Simulation summary

PBE run on rhombohedral MnCoFe2 [R3m, #160] (remark: doubtful) finished: enthalpy of formation = 0.09 eV/atom
PBE+D3(BJ) run on tetragonal CuSr2O2Br2 [I4/mmm, #139], uniaxial [001] strain of +1.5% (remark: doubtful) finished: axial stress under uniaxial loading (tensile positive) = 0.224 GPa
PBE+D3(BJ) run on γ-Ge3N4 finished: average volume per atom = 10.2 Å³/atom
PBE+U run on K2Co2Si2O7 [P-31m] finished: magnetization M = 0.46 Bohr magnetons per atom